DFT results

Crystal; System; Functional; Remark; Areal density of Zr(film)–Si(electrode) contacts [per nm²]; Length of the shortest contact between zirconium in the film and silicon in the electrode [Å]; Interatomic distance averaged over Zr(film)···Si(electrode) contacts [Å]
polar orthorhombic Hf0.5Zr0.5O2(001) thin film (space group Pca2_1) with silicon-terminated CoSi2(001) top and bottom electrodes shorted together; 8 cation planes thick, ordered alloy, fluorite-type CoSi2 strained to fit the film, abrupt single-domain model, polarization counted from cubic fluorite, with 1 O removed for each outermost cation at its top interface, polarized away from the top interface, at the interface that the polarization points toward; r²SCAN+rVV10; "not checked against measurements; the electrode is strained by up to 5.1%"; 15.1; 2.82; 2.93